Computed values

## Th$_2$PaO$_6$ (space group P$\bar{3}$m1, no. 164), temperature: 2400
PET-OMat, by classical dynamics at 300 K results
linear thermal expansion at 300 K in dynamics under a universal potential: 11.2 10⁻⁶/K

## Ba$_3$Be$_2$Si$_2$O$_9$ (space group C2, no. 5), temperature: 1200
PET-MAD, by classical dynamics at 300 K results
linear thermal expansion at 300 K in dynamics under a universal potential: 12.6 10⁻⁶/K

## ordered Ba$_2$Ge$_{0.5}$Si$_{0.5}$O$_2$ (space group Pmn2$_1$, no. 31), temperature: 1600
PET-MAD, by classical dynamics at 300 K results
linear thermal expansion at 300 K in dynamics under a universal potential: 20.6 10⁻⁶/K

## RbTaWO$_6$ (space group Ima2, no. 46), temperature: 1200
PET-MAD, by classical dynamics at 300 K results
linear thermal expansion at 300 K in dynamics under a universal potential: 2.6 10⁻⁶/K

## AlPO4 (space group I-4), temperature: 1200
PET-MAD, by classical dynamics at 300 K results
linear thermal expansion at 300 K in dynamics under a universal potential: 11.6 10⁻⁶/K

## RbSb$_2$O$_5$F (space group I4$_1$md, no. 109), temperature: 1200
PET-MAD, by classical dynamics at 300 K results
linear thermal expansion at 300 K in dynamics under a universal potential: 9.0 10⁻⁶/K

## IrTeI (space group F$\bar{4}$3m, no. 216), temperature: 800
PET-MAD, by classical dynamics at 300 K results
linear thermal expansion at 300 K in dynamics under a universal potential: 8.4 10⁻⁶/K

## U$_3$Rh$_4$Ge$_4$ (space group Immm, no. 71), temperature: 1600
PET-OMat, by classical dynamics at 300 K results
linear thermal expansion at 300 K in dynamics under a universal potential: 12.5 10⁻⁶/K

## SnGe$_2$O$_6$ (space group P4$_2$/mnm, no. 136), temperature: 1600
PET-MAD, by classical dynamics at 300 K results
linear thermal expansion at 300 K in dynamics under a universal potential: 8.1 10⁻⁶/K

## Cu$_3$V$_2$O$_8$ (space group P$\bar{1}$, no. 2), temperature: 800
PET-OMat, by classical dynamics at 300 K results
linear thermal expansion at 300 K in dynamics under a universal potential: 28.5 10⁻⁶/K

## Lu3Pt5Al6 (space group Immm), temperature: 1600
PET-MAD, by classical dynamics at 300 K results
linear thermal expansion at 300 K in dynamics under a universal potential: 13.3 10⁻⁶/K

## LuPtSn (space group F$\bar{4}$3m, no. 216), temperature: 1200
PET-MAD, by classical dynamics at 300 K results
linear thermal expansion at 300 K in dynamics under a universal potential: 10.5 10⁻⁶/K

## La$_2$InSn$_2$ (space group P4/mbm, no. 127), temperature: 1200
PET-MAD, by classical dynamics at 300 K results
linear thermal expansion at 300 K in dynamics under a universal potential: 15.3 10⁻⁶/K

## B-V2O5 (space group C2/c), temperature: 1600
PET-MAD, by classical dynamics at 300 K results
linear thermal expansion at 300 K in dynamics under a universal potential: 9.1 10⁻⁶/K